Simulation summary

| Crystal | System | Theory | Remark | Quadrupole coupling C_Q of ¹⁷O [MHz] |
|---|---|---|---|---|
| amorphous InGaZnO4 of low density (5.24 g/cm³) | O atom (bonded to 3 In and 1 Zn at 1.96 to 2.35 Å), defect-free, quenched sample 3 | HSE06 on r2SCAN geometries | such values missed their lab check; a learned potential made the glass | 3.04 |